Simulation summary

crystal  symmetry  system  functional  result
In2GaAlN4  P-42m  -  r²SCAN  a 4.687 Å; lattice constant c 4.758 Å
Sn2V5Ti  P-4m2  Ge(Sn) center, 1 in 8  r²SCAN  a 4.981 Å; lattice constant c 4.916 Å; average nearest-neighbor distance at the 12-coordinate dopant site 2.672 Å; relative change in mean atomic volume -1.370 %
HfZr3Nb  -  (010) film, about 14 Å thick (on the ordered crystal's own axes)  GGA-PBEsol  a 3.070 Å; b-axis lattice constant 9.822 Å; avg. NN distance rNN 2.837 Å; out-of-plane distance between the outermost atoms 13.31 Å
AlMnNb6  Pm-3  Co(Mn) center, 1 in 4  r²SCAN  a 5.119 Å; average nearest-neighbor distance at the 12-coordinate dopant site 2.852 Å; relative change in mean atomic volume -0.043 %